Simulation summary

Task: estimate the r²SCAN result for the (0001) surface plane of LuAgSn intermetallic [P6̄2m] (Lu₃Sn termination above Ag₃Sn₂ and, on the other side, Ag₃Sn₂ termination above Lu₃Sn).
Answer: mean surface energy 1.40 J/m² and mean tensile surface stress averaged over directions 1.5 N/m

Q: What does r2SCAN+rVV10 give for AgTa2Se2S4 [C2/m]?
A: The exfoliation energy is 21.8 meV/Å², the exfoliation energy is 76 meV/atom, the layer states at Fermi level is 0.51 per eV per atom, the layer work function is 5.53 eV and the layer thickness between outermost nuclei is 3.61 Å.